Computed values

## Ni$_4$Pt$_2$Co$_3$, thin film exposing the (100) face, about 11 Å thick, orientation given in the ordered crystal's axes, with copper in place of the outermost nickel
PBEsol results
mean NN distance: 2.453 angstrom
thickness t measured between outermost atomic centres: 10.13 angstrom
nearest-neighbor distance between a substituted site and the rest of the film: 2.509 angstrom